{"formula": "zinc diffusion along the CSL heterointerface of Cu(111) and Al-terminated α-phase Al2O3(0001)", "case": "lattices matched 13:4 by surface cells, in-plane rotation 13.9°, Al2O3 lattice strained to fit by -4.2% and -4.2%", "xc": "DFT (PBEsol)", "remark": "the same calculation in r2SCAN missed its lab check; an idealized interface; metastable, as the host can rebuild around the defect; the cell's two interfaces act on each other across the thin layer", "migration barrier of the Zn_Cu–V_Cu complex in the [-101] direction [eV]": 1.51, "migration barrier of the Zn_Cu–V_Cu complex in the [1-21] direction [eV]": 1.51, "barrier to zinc migration by an interstitial or interstitialcy mechanism along [-101] [eV]": 0.94, "barrier to zinc migration by an interstitial or interstitialcy mechanism along [1-21] [eV]": 0.94}